[r²SCAN] Zn5Pd6Y(010) surface (space group #65), 6.2 Å thick: electron work function = 4.39 eV
[GGA-PBEsol] La3Sb2S(10-10) surface (space group #164), 7.7 Å thick: electron work function = 3.00 eV
[HSEsol] Sn2GaSb(110) surface (space group #122), 6.7 Å thick (remark: doubtful): electron work function = 4.59 eV
[HSE] Mo4W2Nb(100) surface (space group #69), 6.3 Å thick: electron work function = 3.86 eV
[v2-sregTM] SnNiLa3(10-10) surface (space group #194), 19.2 Å thick: electron work function = 3.11 eV
[r²SCAN] Sn2IrRhCa(100) surface (space group #129), 6.6 Å thick: electron work function = 3.99 eV
[r²SCAN] Mo4W2Ta2Ti(100) surface (space group #12), 19.2 Å thick: electron work function = 4.28 eV
[r²SCAN] Ni2Co(001) surface (space group #15), 12.0 Å thick: electron work function = 5.00 eV
[r²SCAN] ZnMgSr, (001) slab, ca. 8 Å thick, in the ordered crystal's own setting, outermost Sr sites occupied by Ca (remark: doubtful): electron work function = 2.47 eV
[rev-vdW-DF2] Y6N5F, (010) slab, thickness ≈ 10 Å, indexed as {110} in the underlying cubic cell, In substituted for the outermost Y: electron work function = 4.57 eV
[vdW-DF-C09] pyrite palladium dinitride(001) surface (space group #205), 12.1 Å thick: electron work function = 4.38 eV
[SG4] Zn3Au2(100) surface (space group #43), 9.2 Å thick: electron work function = 4.60 eV